Pm-3n V3Sb(100) on I4/mcm TiSb2(110) by r²SCAN+rVV10 => work per unit area to separate the interface into two free surfaces 2.72 J/m², minimum distance across the interface d_min 2.52 angstrom, contact potential difference Φ(V3Sb) − Φ(TiSb2) -1.31 eV
Al(100)/La2Si2O7(100) by r²SCAN+rVV10 (remark: this method failed a lab check: work of separation) => work per unit area to separate the interface into two free surfaces 0.42 J/m²
Bi(0001) on MgO(001) (rock salt structure) by r²SCAN+rVV10 with HSE06 band edges => Ec − EF at the interface 4.11 eV
ScPd/β-Ga2O3(001) metal-semiconductor junction by r²SCAN with HSE06 band edges (remark: this method failed its lab check) => Ec − EF at the interface -0.06 eV, EF − Ev at the interface 4.24 eV
InGaSb2(100) [zincblende (110)]/MoO3(100) interface by r²SCAN+rVV10 with HSE06 band edges => ΔEv (InGaSb2 relative to MoO3) 2.53 eV, ΔEc (InGaSb2 relative to MoO3) -0.56 eV
Cmcm ZrSi2(010) on Fm-3m BaF2(111) by r²SCAN+rVV10 => minimum distance across the interface d_min 2.13 angstrom, interface dipole barrier 2.17 eV
TiAl(110)/AgCl(100) by r²SCAN+rVV10 with HSE06 band edges (remark: this method failed a lab check: a barrier's change between two metals on one substrate) => Ec − EF at the interface -0.26 eV, EF − Ev at the interface 2.62 eV
2D heterostructure GaS/InSe by r²SCAN+rVV10 with HSE06 band edges => ΔEc (GaS relative to InSe) 0.527 eV
t-HfO2(001)/GeAsSe(001) interface by r²SCAN+rVV10 with HSE06 band edges => ΔEv (HfO2 relative to GeAsSe) -2.21 eV, ΔEc (HfO2 relative to GeAsSe) 1.82 eV
Mo3B2(110)/HfS2(0001) by r²SCAN+rVV10 with HSE06 band edges (remark: this method failed a lab check: a barrier's change between two metals on one substrate) => Ec − EF at the interface 0.22 eV, EF − Ev at the interface 1.63 eV
Co on c-BN(110) by r²SCAN with HSE06 band edges (remark: this method failed its lab check) => Ec − EF at the interface 3.06 eV, EF − Ev at the interface 2.72 eV
NbAs2(10-1)/cubic CdSe(100) by r²SCAN+rVV10 (remark: this method failed a lab check: work of separation) => work per unit area to separate the interface into two free surfaces 0.94 J/m²
Hg0.4375Cd0.5625S/InP on InP(110) by HSE06 with spin–orbit coupling => ΔEv (Hg0.4375Cd0.5625S relative to InP) -0.464 eV, calculated energy gap of Hg0.4375Cd0.5625S 1.268 eV, calculated energy gap of InP 1.384 eV
triclinic HfZrO4(101) [baddeleyite (-101)]/ZnO(10-10) interface by r²SCAN+rVV10 with HSE06 band edges => ΔEv (HfZrO4 relative to ZnO) -0.21 eV, ΔEc (HfZrO4 relative to ZnO) 2.63 eV
NiSi2(111)/CuMnAs(100) by r²SCAN+rVV10 => work per unit area to separate the interface into two free surfaces 2.13 J/m², minimum distance across the interface d_min 2.48 angstrom, contact potential difference Φ(NiSi2) − Φ(CuMnAs) 0.27 eV
MnSb(10-11)/BaS3(100) by r²SCAN+rVV10 with HSE06 band edges (remark: this method failed a lab check: a barrier's change between two metals on one substrate) => Ec − EF at the interface 0.91 eV, EF − Ev at the interface 1.54 eV
SrTiO3(100)/SrP(10-10) by r²SCAN+rVV10 => work per unit area to separate the interface into two free surfaces 1.52 J/m², minimum distance across the interface d_min 2.40 angstrom, interface dipole barrier 0.74 eV
Ti(0001)/TiB2(10-11) by r²SCAN+rVV10 => work per unit area to separate the interface into two free surfaces 4.91 J/m², minimum distance across the interface d_min 2.29 angstrom, contact potential difference Φ(Ti) − Φ(TiB2) 0.03 eV
interface between Pd3Ag and a-SiO2 by r²SCAN (remark: a learned potential made the glass) => metal gate effective work function 4.592 eV, work function of the separated electrode 4.631 eV, unrelaxed work of adhesion 0.392 J/m²
Ag(001) deposited on NaCl(001) by r²SCAN+rVV10 (remark: this method failed a lab check: a work of adhesion's change between two substrates) => reversible work per unit area to separate the interface into two free surfaces 0.39 J/m², metal–substrate work of adhesion Wa (not exceeding 2σ_metal) 0.39 J/m², contact angle θ 134 degrees
P21/m Ta2Se3(10-1) on I4/mmm Ca4As2O(001) by r²SCAN+rVV10 with HSE06 band edges (remark: this method failed a lab check: a barrier's change between two metals on one substrate) => Ec − EF at the interface 1.48 eV, EF − Ev at the interface 0.38 eV
Mo substituting for Co at the CoSi2(001)/Si(001) interface with a half monolayer of Co, 1.69×10¹⁴ per cm² by HSE (remark: another sort of site lies lower; the contact is strongly strained; a lone dopant may differ; an idealized interface; the same calculation in r2SCAN failed its lab check) => E(Co site, 1st atomic layer of CoSi2) − E(main interface site) 0.00 eV, energy of an interstitial at the interface relative to the main interface site -1.47 eV, energy at the Co site in bulk CoSi2 relative to the main interface site 0.44 eV
P4/nmm PrOCl(001) on P-4m2 Ga2AsP(100) [zincblende (110)] by r²SCAN+rVV10 => work per unit area to separate the interface into two free surfaces 0.19 J/m², minimum distance across the interface d_min 3.37 angstrom, interface dipole barrier -0.02 eV
cubic CdS(100)/AlInAs2(001) [zincblende (100)] interface, coincidence cell 4 by r²SCAN+rVV10 with dielectric-dependent hybrid r²SCAN band edges (remark: not checked against measurements) => ΔEv (CdS relative to AlInAs2) -1.23 eV, ΔEc (CdS relative to AlInAs2) -0.22 eV